Within r2SCAN, scheelite-type CaMoO4 [I41/a] is found to have a Fröhlich αe of 4.65, an Eb of the large electron polaron of 299.7 meV, a Fröhlich polaron coupling constant αh of valence-band holes of 4.66, a Fröhlich polaron binding energy for holes of 301.5 meV, a clamped-ion dielectric constant ε∞ for polaron modeling of 3.75 and a total (electronic + ionic) dielectric constant used for polaron modeling of 10.9.
RbAlW2O8 [P-3m1] was studied in r2SCAN, where its Fröhlich αe equals 7.18, its clamped-ion dielectric constant ε∞ for polaron modeling equals 2.74, its total (electronic + ionic) dielectric constant used for polaron modeling equals 5.7 and its average LO phonon energy equals 57 meV.
Within r2SCAN, gahnite (ZnAl₂O₄) is found to have a Fröhlich αe of 1.45, an Eb of the large electron polaron of 138.1 meV, a Fröhlich polaron mass for electrons of 0.492 m₀, a Fröhlich polaron coupling constant αh of valence-band holes of 3.55, a Fröhlich polaron binding energy for holes of 348.2 meV and a hole large-polaron effective mass of 5.418 m₀.
PON [I-4m2] was studied in r2SCAN, where its Fröhlich αe equals 1.40, its Eb of the large electron polaron equals 167.4 meV, its Fröhlich polaron mass for electrons equals 0.708 m₀, its Fröhlich polaron coupling constant αh of valence-band holes equals 2.94, its Fröhlich polaron binding energy for holes equals 358.4 meV and its hole large-polaron effective mass equals 4.346 m₀.